Calculated properties

With DFT (r2SCAN), we obtain for ScAg₂Zn (110) in #99 (slab thickness = 7.0 Å) a work function Φ of 3.8 eV.

Calculations on the (11-20) surface of CaHgBr2 in R-3m (14.5 Å film) with DFT (PBEsol) yield a CBM depth below vacuum of 2.7 eV.

Calculations on Va_Se× (site 2 of 5) in Hf₄S₂Se₅Te in #6 (simulation box of 48 atoms) with rMS-RPBEl (remark: doubtful: the moment doesn't fit the electron count, so bands are partly filled on this k-mesh) yield a total magnetization of the cell of 0.519 Bohr magnetons and a maximum local spin moment of 0.068 Bohr magnetons.

With PET-OMAD-S (machine-learned potential), we obtain for Y₂Pt₆Si (0001) in #166 (slab thickness = 5.8 Å) an E_surf of 1.0 J m-2.

Calculations on TaPt₂S₅Te in #8 with vdW-DF3-opt1 yield an average DOS within approximately ±0.4 eV of the Fermi level of 0.285 states/eV per atom.

With DFT (LDA), we obtain for a free-standing 2D crystal of AuNbS₃ in #11 (thickness 1 layer) an ionization energy of 5.7 eV.

Calculations on a (001) surface slab of silver monochloride (ca. 8 Å thick) with DFT (PBEsol) yield an ionization energy of 5.4 eV.

With DFT (r2SCAN), we obtain for Zr₅Al₂Sn in #69 an average DOS within approximately ±0.4 eV of the Fermi level of 1.106 states/eV per atom.

Calculations on Ba₂Sr₂SeTe₃ in #65 with DFT (PBEsol) yield an average volume per atom of 37 Å³/atom.

With r2SCAN+D3(BJ)-ATM, we obtain for the (110) surface of BaGeAs2 in I-42d (15.8 Å film) a theoretical band gap of 0.7 eV.

Calculations on a neutral Al vacancy in Heusler NbCo2Al in Fm-3m (32-atom cell, from the pure elements) with hybrid DFT (HSE06) (remark: doubtful: it includes the strain energy of another functional's geometry) yield a defect formation enthalpy ΔHf of 5.3 eV.

Calculations on Va_Ba× (site 1 of 2) in Ba₃SiO in #74 (simulation box of 30 atoms) with DFT (r2SCAN) (remark: doubtful: the moment doesn't fit the electron count, so bands are partly filled on this k-mesh) yield a total magnetization of the cell of 0.994 Bohr magnetons and a maximum local spin moment of 0.328 Bohr magnetons.

With PET-OMat-S (machine-learned potential), we obtain for V₄ZnAlC₂ in #187 an average volume per atom of 12 Å³/atom.

With vdW-DF3-opt1, we obtain for Pt₄CuSe₈ in #166 an average DOS within approximately ±0.4 eV of the Fermi level of 0.271 states/eV per atom.

With DFT (r2SCAN), we obtain for Sn_Ru in ruthenium triiodide in #162 (1 of 6 replaced) an average DOS within approximately ±0.4 eV of the Fermi level of 0.748 states/eV per atom, a spin polarization P close to the Fermi level of -49.56 %, a total magnetization of the cell of 3.949 Bohr magnetons and a maximum local spin moment of 0.693 Bohr magnetons.

With vdW-DF2, we obtain for Va_Au× (site 3 of 4) in PdAu₉Ag₂ in #123 (24-atom supercell, elemental reference states) (remark: doubtful: it includes the strain energy of another functional's geometry) a defect formation enthalpy ΔHf of -0.7 eV.